Computed values

Compound  Space group  Case  Functional  Remark  Result
Mg2VO3  Immm  S_O center (site 2 of 2), substituted fraction x = 1/18  r²SCANh  -  calculated widest gap near the Fermi level 3.087 eV; calculated gap between filled and empty levels 3.087 eV; net spin moment of the cell 0.000 μB; largest spin moment on one atom 2.352 μB
LaY2AlC  P2/m  -  WC  -  density of states within about 0.4 eV of the Fermi level 0.612 states/eV per atom
Ga4BAs3Sb2(11-20) surface  R3m  6.0 Å thick film  HISS  -  ionization potential 5.4 eV
V3S4 (trivanadium tetrasulfide)  P63/m  Sn_V center, substituted fraction x = 1/12  hybrid DFT (HSE06)  -  substitution energy 4.1 eV
Ag6Cu5Al  Amm2  neutral B interstitial, 36-atom cell  BLYP  -  density of states within about 0.4 eV of the Fermi level 0.296 states/eV per atom
BaNb4O6  P4/mmm  Ag_Nb center (5-fold site), substituted fraction x = 1/16  r²SCAN+SOC  -  density of states within about 0.4 eV of the Fermi level 0.214 states/eV per atom
Zn2TaN3  Cmc21  -  MACE-MPA-0 (machine-learned potential)  -  energy of formation -0.5 eV per atom
Sr6IrPt  P-31c  neutral Sr-on-Pt antisite, 32-atom cell, from the pure elements  DFT (LDA)  doubtful: it includes the strain energy of another functional's geometry  defect formation energy 2.1 eV